First-principles data

PBEsol on r2SCAN geometries predicts that yttrium diffusing by the vacancy mechanism in NiAl [Pm-3m] (substitutional on the Al site, paired with V_Al) (remark: the same calculation in r2SCAN missed its lab check) has an activation energy of diffusion at a fixed vacancy concentration of 1.57 eV.
transition-state theory on RPBE//r2SCAN+rVV10 gives the etch step CH3F(g) → CH3 (on 3 Nb) + F (on 3 Nb) (CH3F breaking its C-F bond) on bare Nb(110) (1.23 nm² cell) (remark: not checked against measurements) a log10 of the rate of crossing the barrier in s⁻¹ (from the gas at 1 Torr, per free site, 25 °C) of -7.2, a log10 of the rate of crossing the barrier in s⁻¹ (from the gas at 1 Torr, per free site, 250 °C) of -2.6 and a log10 of the rate of crossing the barrier in s⁻¹ (from the gas at 1 Torr, per free site, 600 °C) of 0.1.
r2SCAN on HSE06 geometries gives lanthanum on the zirconium site neighboring tantalum on the hafnium site in HfZrO<sub>4</sub> [Pc] (polar orthorhombic phase, Hf and Zr in alternate (001) planes, charge -1, spin 1/2, about C1 symmetry, nucleus: O with 1 Ta at 2.07 Å, 2 Zr at 2.13 to 2.25 Å and 1 Hf at 2.29 Å, 2.07 Å from the atom with the most spin) a quadrupole coupling eQVzz/h of ¹⁷O of -1.70 MHz and a net spin on the atom (in its Voronoi cell) of 0.027 electrons.
RPBE on r2SCAN geometries predicts that dissolved Cu in NiSi2 [Fm-3m] (rich limits set by the pure elements or spontaneous vacancies, ignoring other compounds) (remark: the same calculation in r2SCAN missed its lab check) has an equilibrium activation energy of diffusion by Si vacancies, from its most stable site (Ni-rich) of 1.63 eV and an equilibrium activation energy of diffusion by Si vacancies, from its most stable site (Si-rich) of 2.10 eV.
r2SCAN ΔSCF on r2SCAN+rVV10 geometries predicts that a C atom (in C8H24N4Ta; bonded to 3 H and N; one of 8 alike) of the adsorbed product of the step O-H* + Ta(NMe2)5 → O-Ta(NMe2)4* + HNMe2 on amorphous Ta<sub>2</sub>O<sub>5</sub> with 4.7 OH groups/nm² (coverage = 0.79/nm2) (remark: not checked against measurements; one small patch, and a learned potential made the glass; the surface is metastable, as it has a lower form; the product may have lower forms) has a core-level C 1s binding-energy shift (relative to C bonded to 3 H and N in gaseous Ta(NMe2)5) of -0.94 eV, an initial-state part of the C 1s shift (relative to C bonded to 3 H and N in gaseous Ta(NMe2)5) of 0.16 eV and a final-state (screening) part of the C 1s shift (relative to C bonded to 3 H and N in gaseous Ta(NMe2)5) of -1.10 eV.
r2SCAN predicts that germanium on the yttrium site neighboring nitrogen on the oxygen site in cubic Y<sub>2</sub>O<sub>3</sub> (charge +3, C1 symmetry, local vibrational mode: the 2nd highest of 2, mainly a stretch of Ge-N) (remark: its lab check passed, but had no case like this; may lie within the host's longitudinal optical band) has an isotope shift of the harmonic wavenumber (¹⁵N in place of ¹⁴N at the defect's N) of -10.8 cm-1.
RPBE predicts that a single Pt adatom on Rh(111) under 1.5% of biaxial tension (remark: not checked against measurements) has a hopping diffusion barrier in the easiest direction of 0.165 eV.
r2SCAN+rVV10//rev-vdW-DF2 gives the surface reaction Mo(C<sub>6</sub>H<sub>6</sub>)<sub>2</sub>(ads) → Mo(C<sub>6</sub>H<sub>6</sub>)(ads) + C<sub>6</sub>H<sub>6</sub>(ads) on CO-covered Mo(321) (6.6 CO per nm²) (surface cell area 1.67 nm²) (remark: the same calculation in rev-vdW-DF2 missed its lab check on clean surfaces' barriers; a bond is so stretched that an adsorbate may be little more than its pieces; the saddle has no imaginary mode on a rigid slab; a lower path may have been missed) an activation barrier from the adsorbed reactant of 0.60 eV.
r2SCAN+rVV10 gives reconstructed SrO-terminated tetragonal SrTiO<sub>3</sub>(001) after hydroxylation, with bridging OH on two Sr and lattice OH, in which 1.7 OH per nm² have been replaced by F (1.21 nm² surface cell) a mean Bader charge before the modification (surface Sr bonded to 1 F of the added atoms) of 1.63 e, a mean Bader charge after the modification (surface Sr bonded to 1 F of the added atoms) of 1.64 e, a mean length of the intact back bonds to O before the modification (surface Sr bonded to 1 F of the added atoms) of 2.613 Å and a mean length of the intact back bonds to O after the modification (surface Sr bonded to 1 F of the added atoms) of 2.614 Å.
r2SCAN gives an In atom (bonded to 5 O; to 6 O without the defect; 2.45 Å from the defect) at an O vacancy (charge +2; the missing O was bonded to 4 In; nearest metals In at 2.2 Å, In at 2.4 Å, In at 2.5 Å, In at 2.5 Å and In at 3.0 Å) in amorphous multicomponent oxide with In, Ga and Zn cations in a mole ratio of 3:2:1 (remark: not checked against measurements; a learned potential made the glass; without the cell's charged background, about 0.2 eV higher per unit of positive charge; with the core hole its sign may differ) an initial-state In 1s binding-energy shift (relative to its element's mean in the defect-free film) of 0.43 eV and an initial-state In 1s binding-energy shift (relative to the same atom without the defect) of 0.52 eV.
r2SCAN predicts that an ordered alloy with S on 1 of 16 W sites in W [Im-3m] (neutral W15S cell of symmetry P4mm, in tension along [100], other stresses relaxed) (remark: the cell distorts with no load, and only one orientation of that was followed) has a strain energy (at 1% tensile strain) of 1.7 meV/atom, a strain energy (at 2.5% tensile strain) of 10.4 meV/atom, a strain energy (at 5% tensile strain) of 38.7 meV/atom, a strain energy (at 7.5% tensile strain) of 80.9 meV/atom, a strain energy (at 8.8% tensile strain) of 105.8 meV/atom and a strain energy (at 10% tensile strain) of 132.3 meV/atom.
transition-state theory on rev-vdW-DF2 with r2SCAN+rVV10's prefactor gives a single chlorine adatom on a bare MgO(100) surface (remark: the same calculation in r2SCAN+rVV10 missed its lab check on barriers) a rate per path of hopping in the easiest direction (25 °C) of 5.5e+08 s⁻¹, a rate per path of hopping in the easiest direction (100 °C) of 2.7e+09 s⁻¹, a rate per path of hopping in the easiest direction (250 °C) of 1.6e+10 s⁻¹ and a rate per path of hopping in the easiest direction (400 °C) of 4.4e+10 s⁻¹.
HISS predicts that interstitial C near the Si<sub>4</sub>O<sub>5</sub>N<sub>2</sub>/Si(001) interface (0.7 Å into the Si from interface 2, bonded to 1 H + 3 Si at charge +2, bonded to 3 Si at charge -2) (remark: one site in one model; one charge is only metastable; includes a wider rearrangement of the stack; its rebonding leaves an atom further out short of a bond; the same calculation in HSE06 missed its lab check) has a transition level above valence band of Si (0/-1) of 1.54 eV.
r2SCAN+rVV10 on r2SCAN geometries gives one impact of a neutral 15 eV Ar atom on initially bare Si(100), with buckled dimers (p(2×2)), after adding 13.5 F per nm² (incident along the normal, aimed at a point 0.1 Å from the middle of the widest gap between the top atoms, on a line that passes 1.44 Å from F 0.5 Å below the top and 0.89 Å from Si 3.5 Å below the top, slab at 0 K, at the moment of the greatest force on the projectile) (remark: not checked against measurements; one trajectory, not a mean) a potential energy (relative to the slab at rest and the projectile far away) of 9.79 eV.
rev-vdW-DF2 gives the reaction N2H4* → 2 NH2* on Ir(211) precovered with 1.6 hfac per nm² (1.82 nm² cell, hfac: hexafluoroacetylacetonate) (remark: this method missed its lab check on clean surfaces' barriers) an activation barrier from the adsorbed reactant of 0.28 eV and a reverse activation barrier from the separately adsorbed products of 2.16 eV.
HSE06 gives platinum on the germanium site in alpha-quartz GeO<sub>2</sub> [P3<sub>1</sub>21] (remark: spin-orbit coupling matters here, and is left out; less sure for a partly filled d or f shell; the carriers may be the host's own; a charge may not be stable; the host's gap may be too narrow) a transition level above valence band (+3/+2) of 0.61 eV and a transition level below conduction band (+3/+2) of 4.98 eV.
DD-r2SCAN gives S on O's site next to Ti on Hf's site in monoclinic HfO2 [P21/c] (in its lowest form at each charge) (remark: the supercell may bias an open shell's anisotropy; not checked against measurements) a lowest principal value of the elastic dipole (positive if it expands the crystal) (charge -1, Fermi level at the valence band top) of 0.3 eV, a middle principal value of the elastic dipole (positive if it expands the crystal) (charge -1, Fermi level at the valence band top) of 14.9 eV and a highest principal value of the elastic dipole (positive if it expands the crystal) (charge -1, Fermi level at the valence band top) of 18.7 eV.
r2SCAN with a full core hole predicts that an O atom (neighbours Zn at 1.86 Å (which has 4 O), In at 2.04 Å (6 O), In at 2.05 Å (5 O)) in amorphous multicomponent oxide with In, Ga and Zn cations in a mole ratio of 4:2:3 (quenched structure 6, no defects, broadening of 1 eV, energy axis shifted so the ZnO peak matches experiment) (remark: such values missed their lab check; a learned potential made the glass) has an onset of the O K-edge absorption (where the cross-section reaches 0.25 Mb) of 531.73 eV, a centroid of the O K-edge absorption (over 528 to 548 eV) of 538.32 eV, a peak energy of the O K-edge absorption (1st of 4 peaks) of 533.9 eV, a peak energy of the O K-edge absorption (2nd of 4 peaks) of 536.0 eV, a peak energy of the O K-edge absorption (3rd of 4 peaks) of 538.2 eV and a peak energy of the O K-edge absorption (4th of 4 peaks) of 542.0 eV.
ωB97X-D3(BJ) predicts that the gas-phase complex formed between HfI<sub>4</sub> and CH<sub>3</sub>CH(CH<sub>3</sub>)OH before protolysis releases HI and leaves Hf(CH<sub>3</sub>CH(CH<sub>3</sub>)O)I3 (S = 0) has an entropy at 298 K and 1 bar relative to the separated reactants of -165.5 J/(mol K) and a total Hirshfeld charge on the first reactant's atoms of -0.22 e.
r2SCAN+rVV10 gives the reaction Ag* + DME(g) → Ag(DME)* (DME = 1,2-dimethoxyethane) at a top Ag atom (originally bonded to 4 Cl) on AgCl (100) (1.81 nm² surface cell) (remark: not checked against measurements; the whole slab distorted, so it may not be the real surface) a reaction energy of the ligand's uptake of -0.84 eV.
r2SCAN on r2SCAN+rVV10 geometries gives a C atom (in C5HF6O2; bonded to O and 2 C; one of 2 alike) of reacted hexafluoroacetylacetone (enol) (split into C5HF6O2 (on Sn) and H (on O)) on pristine rutile SnO<sub>2</sub>(110) (coverage = 0.78/nm2) (remark: other products may be lower; less sure, as electrons probably drifted into a level that the hole pulls down) a Bader charge of C (with the core hole, counting its charge) of -0.28 e and an adsorbate's gain of Bader electrons with the core hole (which overstates the charge transfer) of 0.30.
PBE0-D3(BJ)/SMD//B3LYP-D4 predicts that the aqueous cleavage of the Si-O bond of SiF3-OSiH3 (a cluster model of SiO2) by HF2⁻ (2 further explicit waters, etchant at 1 mol/L, an alternative to the lowest path found, associative path) (remark: this method missed its lab check; rough, as a constrained structure stands in for a saddle) has a Gibbs energy barrier at 25 °C (largest rise from the reactants or any minimum reached first) of 32.9 kJ/mol.
optB88-vdW//rev-vdW-DF2 predicts that the reaction AlH3(N(CH3)3)* → AlH3* + N(CH3)3* on Al-terminated Al3Ta(110) precovered with 5.7 I per nm² (1.4 nm² cell) (remark: the same calculation in rev-vdW-DF2 missed its lab check on clean surfaces' barriers; the surface itself rearranges; the layer rearranges into a higher form than its reference, and a lower one may exist; only an estimate, as no saddle converged; it binds differently on the clean surface) has an energy of the transition state less that on the clean surface, both relative to the gas of 0.53 eV.
r2SCAN+rVV10 with HSE06 band edges predicts that a platinum interstitial in wurtzite CdSe (remark: a lower state may be missing; spin-orbit coupling matters here, and is left out; less sure for a partly filled d or f shell; a charge may not be stable) has a transition level above valence band (+2/+1) of 0.26 eV and a transition level below conduction band (+2/+1) of 1.32 eV.